Calculated properties

1. one Cl atom on defective freestanding ML 1H-MoS2 (single S vacancy in the top plane), at the penetration transition state: r²SCAN+rVV10 (remark: bonds of the sheet break open; new bonds form within the sheet; the guest pulls one of the sheet's atoms from its place) calculated gap between the filled and empty levels at Γ (in a periodic sheet of 80 atoms) 0.43 eV